Computed values

At the DFT (PBEsol) level, substitutional nickel on the lithium site (next to 1 Co, 3 Cu and 4 Li) in Li$_{4}$CoCuIn$_{2}$ (R3m) (1 in 16) shows a substitution energy of 0.35 eV.
At the optB86b-vdW level, a neutral hafnium-on-titanium antisite defect in a sheet of ordered Hf$_{0.5}$Ti$_{0.5}$S$_{2}$ (36-atom cell) shows a calculated widest DOS gap near the Fermi level E$_{F}$ of 0.516 eV and a calculated HOMO-LUMO gap of 0.516 eV.
According to r2SCAN meta-GGA, zinc blende gallium nitride (110) (F$\bar{4}$3m) (8.0 Å film) has a surface energy σ of 2.03 J m⁻².
At the DFT (PBE) level, a neutral germanium-site vacancy (site 3 of 3) in ordered Ge$_{0.3}$Si$_{0.7}$ (P1) (30-atom cell, Ge-rich) (remark: doubtful) shows a defect formation energy of 3.42 eV.